First-principles data

the reaction HCl* → Cl* + H* on Si-terminated tetragonal MoSi2(112) precovered with 9.7 N per nm² (1.24 nm² cell) was studied in rev-vdW-DF2 (remark: this method missed its lab check on clean surfaces' barriers; the surface itself rearranges; the layer rearranges into a lower form than its reference; the layer has a lower arrangement that the search missed; the barrier may be too high, as the path starts above the reactants' lowest state; may include a further rebuilding of the surface), where its E_a,rev (from separately adsorbed products) equals 2.70 eV.